Calculated properties

copper dialuminide (CuAl2) [I4/mcm, #140], self-supporting film (orientation (100), thickness 1.1 nm), 11 atomic layers, both faces Al-terminated and cut 1.09 Å above the next Al layer, with 3.5 H atoms/nm² adsorbed in an ordered layer on the top face by PBEsol on rescaled r2SCAN geometries (remark: not checked against measurements; partly reconstructed from the ideal cut) -> adsorption energy per H atom (against ½ H2, negative if bound, without zero-point energy) -0.15 eV